First-principles data

formula & symmetry & system & functional & remark & surface energy [J/m²] \\
\hline
LuPO4(001) surface & No. 88 & thickness t = 13.7 Å & SevenNet-0+D3(BJ) (machine-learned potential) & - & 1.01 \\
AlY(001) surface & No. 63 & thickness t = 6.6 Å & HSE & doubtful: it includes the strain energy of another functional's geometry & 1.19 \\
Sn2Ca(11-20) surface & No. 166 & thickness t = 11.1 Å & r²SCAN & - & 0.83 \\
TaVC2(100) surface & No. 12 & thickness t = 12.9 Å & HSE & doubtful: it includes the strain energy of another functional's geometry & 1.47 \\
YSc2Al6 & P6/mmm & (10-10) surface, 6.7 Å film & DFT-LDA & doubtful: it includes the strain energy of another functional's geometry & 1.52 \\
Sn2In5(001) surface & No. 12 & thickness t = 7.4 Å & r²SCAN & doubtful: it includes the strain energy of another functional's geometry & 0.33 \\
Al4Ni2RhIr(11-20) surface & No. 166 & thickness t = 8.3 Å & vdW-DF2 & doubtful: it includes the strain energy of another functional's geometry & 0.91 \\
VTiSi4(001) surface & No. 12 & thickness t = 14.2 Å & HSE & doubtful: it includes the strain energy of another functional's geometry & 1.44 \\
Au6Pd3Mn2(001) surface & No. 12 & thickness t = 9.8 Å & optPBE-vdW & doubtful: it includes the strain energy of another functional's geometry & 1.37 \\
AlAuNb(11-20) surface & No. 194 & thickness t = 4.4 Å & MACE-MPA-0 (machine-learned potential) & - & 1.33 \\
ZrHfC(11-20) surface & No. 156 & thickness t = 4.9 Å & SevenNet-l3i5 (machine-learned potential) & - & 1.94 \\
AlPdLu(10-10) surface & No. 189 & thickness t = 18.6 Å & r²SCAN & - & 1.68 \\
ordered Mg0.25Zn0.75Te(11-20) surface & No. 156 & thickness t = 6.5 Å & GGA-PBEsol & - & 0.31 \\
AlGa2Ni4Y(10-10) surface & No. 166 & thickness t = 5.8 Å & SevenNet-l3i5 (machine-learned potential) & - & 1.46 \\
VK3O4(100) surface & No. 121 & thickness t = 13.9 Å & r2SCAN+rVV10 & - & 0.40 \\
CdFrP(101) surface & No. 129 & thickness t = 8.0 Å & r2SCAN+rVV10 & doubtful: it includes the strain energy of another functional's geometry & 0.52 \\
WYN3(010) surface & No. 12 & thickness t = 7.1 Å & GGA-PBEsol & - & 1.45 \\
PtY2Te(11-20) surface & No. 166 & thickness t = 6.1 Å & PET-MAD-S 1.6 (machine-learned potential) & - & 1.02 \\
BeSrSbH(11-20) surface & No. 156 & thickness t = 8.4 Å & r²SCAN & - & 0.77 \\
Pt7Cu5 & C2/m & (010) surface, 12.1 Å film & WC & doubtful: it includes the strain energy of another functional's geometry & 2.48 \\
ScAuZnAl & F-43m & (110) surface, 9.1 Å film & r2SCAN+D3(BJ)-ATM+SOC & - & 1.31 \\
Sr2CaBN3 & P4/mmm & (110) surface, 7.8 Å film & rev-vdW-DF2 & doubtful: it includes the strain energy of another functional's geometry & 0.65 \\
α-OsP4(010) surface & No. 14 & thickness t = 18.7 Å & MACE-MPA-0 (machine-learned potential) & - & 1.40 \\
ScIrO4 & P21/c & (010) surface, 7.6 Å film & r²SCAN & - & 1.66 \\
W5Nb2(0001) surface & No. 166 & thickness t = 12.9 Å & HSE & doubtful: it includes the strain energy of another functional's geometry & 3.81 \\
Pd5Fe(010) surface & No. 65 & thickness t = 5.7 Å & MEAM (force field) & - & 1.79 \\
Al3Pd7(110) surface & No. 12 & thickness t = 11.6 Å & HSE & doubtful: it includes the strain energy of another functional's geometry & 1.65 \\
Ag4Au3Mg2(100) surface & No. 12 & thickness t = 8.7 Å & r2SCAN+SOC & - & 1.12 \\
Al2ZnSc3(110) surface & No. 123 & thickness t = 4.6 Å & r²SCAN & doubtful: the cells may differ in a second way, such as a distortion that only some of them made, so their differences needn't come from the stated change & 1.36 \\
Po(11-20) surface & No. 166 & thickness t = 11.9 Å & PET-MAD-S 1.6 (machine-learned potential) & - & 0.33 \\
ordered Sr0.5Ca0.5AuSn(11-20) surface & No. 164 & thickness t = 9.6 Å & PET-OMat-S (machine-learned potential) & - & 0.71 \\
ordered AlP0.5As0.25Sb0.25(11-20) surface & No. 156 & thickness t = 4.0 Å & r2SCAN+rVV10 & - & 0.71 \\